Simulation summary

Crystal & Functional & Remark & Result \\
\hline
TiSi₂/CdSe(000-1) interface & r2SCAN with HSE06 band edges & this method failed a lab check: a barrier's change between two contacts on one III–V crystal; this method failed a lab check: a barrier's change between two nitrides or other such compounds on Si or Ge & barrier height ΦBn 0.21 eV; barrier height ΦBp 1.20 eV \\
Pnnm OsAs2(101) on I-42m Cu2CdSnTe4(001) & r2SCAN+rVV10 & - & ideal work of separation (W_sep) 1.40 J/m2; smallest cross-interface atomic separation 2.51 Å; potential step due to the interface dipole 0.16 eV \\
Rh(111) on a Ta₂C(01−11) (anti-CdI2 type) substrate & r2SCAN+rVV10 & this method failed its lab check & separation work 4.85 J/m2; work of adhesion Wad (at most 2γ_metal) 4.85 J/m2; equilibrium contact angle 35 deg \\
YN(100) on top of c-BN(110) & r2SCAN+rVV10 with HSE06 band edges & - & Ev(YN) - Ev(BN) 1.34 eV; Ec(YN) - Ec(BN) -3.39 eV \\